First-principles data

Compound  Symmetry  Theory  Spectral reflectance R(λ) at 450 nm [%]  Spectral reflectance R(λ) at 550 nm [%]  Spectral reflectance R(λ) at 633 nm [%]  Spectral reflectance R(λ) at 650 nm [%]
Ag1 Au1 Pt2  No. 12  DFT (r2SCAN)  57  62  67  68
BaCd  Pm-3m  DFT (r2SCAN)  61  59  50  48
TiVCr  Imma  DFT (r2SCAN)  60  62  66  65
Ba3AsBr2  Immm  r²SCAN+rVV10  18  17  12  11
Au1 Bi2  No. 225  r²SCAN+rVV10  70  73  67  65
O12 Se1 Tl6  No. 148  DFT (r2SCAN)  20  20  20  20
Y3RhPt2Zn2Sn  Amm2  DFT (r2SCAN)  47  44  47  48
Y2PdGe3  P6/mmm  DFT (r2SCAN)  48  51  51  50
Ge3 Li2 Sr2  No. 63  DFT (r2SCAN)  40  33  30  30
Ta1 V2 W3  No. 123  DFT (r2SCAN)  54  54  57  58
B4 Ni2 Ta1  No. 71  DFT (r2SCAN)  45  51  53  53
Zr2TiZn5  I4/mmm  DFT (r2SCAN)  51  52  56  57
Sr2Cu3Ga5  Ibam  DFT (r2SCAN)  53  68  69  69
Sr3In7Ga2  Cmmm  DFT (r2SCAN)  61  64  62  62
Al2 Nb1  No. 65  DFT (r2SCAN)  47  45  49  50
F12 Rb2 Y1 Zn3  No. 166  DFT (r2SCAN)  2  2  2  2
La1 Yb1 Zn2  No. 225  DFT (r2SCAN)  68  56  55  54
Sr2CuN  Cmcm  DFT (r2SCAN)  37  42  45  46
Nb1 Pd2 Pt1  No. 139  DFT (r2SCAN)  64  57  55  56
B6 Eu3 Rh8  No. 69  DFT (r2SCAN)  45  47  51  51
Ag1 Rh1 Sc4  No. 216  DFT (r2SCAN)  50  60  57  56
In1 Ir3 Mg2  No. 65  DFT (r2SCAN)  50  50  51  50
Ca2 Pt4 Sn3 Zn1  No. 115  DFT (r2SCAN)  46  58  65  68
Ba1 In1 Rh1 Zn1  No. 160  DFT (r2SCAN)  56  61  66  66
As3 Ir4 La2 Sc1  No. 115  DFT (r2SCAN)  48  42  46  46
Ga1 In7 Sr2  No. 115  DFT (r2SCAN)  69  58  58  58
Zr2Pd9Cu  P4/mmm  DFT (r2SCAN)  59  63  58  58
Al11 Y1  No. 141  DFT (r2SCAN)  84  85  86  86
Hf3 N8 Ta1 Zr4  No. 166  DFT (r2SCAN)  81  90  93  93
Ag3 La2 Y3  No. 71  DFT (r2SCAN)  51  60  65  65
Ba1 In2 Pd2  No. 12  DFT (r2SCAN)  43  59  64  65
In1 Sr2 Zn1  No. 123  DFT (r2SCAN)  65  59  60  59